Calculated properties

Task: estimate the rev-vdW-DF2 on r2SCAN+rVV10 geometries result for single Li atom on freestanding graphene with a H-terminated four-atom hole (one C and its three neighbours), one H on each of 6 rim atoms (remark: the same calculation in r2SCAN+rVV10 missed its lab check).
Answer: binding energy at the most stable site, relative to the free atom (positive = bound) 1.99 eV, saddle-point energy for passing through, measured from the free-atom limit -1.40 eV, ΔE at the most stable site, relative to an adatom on the defect-free sheet -0.68 eV and energy relative to an adatom on the pristine sheet at the transition state for passing through -0.09 eV

Task: estimate the scalar-relativistic MP2 result for the H–Cd pair (neutral atoms, isolated) (lowest electronic state found, head-on collision, by centre-of-mass energy) (remark: not checked against measurements).
Answer: distance of closest approach at 1 eV 1.311 angstrom, distance of closest approach at 3 eV 1.171 angstrom, distance of closest approach at 10 eV 0.958 angstrom, distance of closest approach at 30 eV 0.737 angstrom, distance of closest approach at 100 eV 0.517 angstrom and distance of closest approach at 300 eV 0.3503 angstrom

Q: What does r2SCAN ΔSCF on r2SCAN+rVV10 geometries give for an N atom (bonded to 2 C and Si, and to Al of the surface; one of 2 alike) of intact adsorbed SiMe2(NMe2)2 on bare NiAl(110) (coverage 1.08 per nm²) (remark: its lab check passed, but had no case like this; the hole is probably overscreened in this small cell)?
A: The EB(N 1s) (EF = 0, calibrated to one experimental line) is 399.87 eV.

Q: What does harmonic transition-state theory on r2SCAN+rVV10//rev-vdW-DF2 give for the reaction Ru(C6H6)(tmm)* → Ru(CH2C(CH)CH2)(C6H6)* + H* on Ru(0001) (tmm: trimethylenemethane) (remark: the same calculation in rev-vdW-DF2 missed its lab check on barriers)?
A: The log10(kf/s⁻¹) at 200 °C is 7.0, the log10(kf/s⁻¹) at 300 °C is 7.9, the log10(kf/s⁻¹) at 400 °C is 8.6, the log10 of the reverse rate constant in s⁻¹ at 300 °C, per site at unit coverages is -16.2 and the common logarithm of the reaction probability per molecule striking the surface from the gas at 300 °C is 0.0.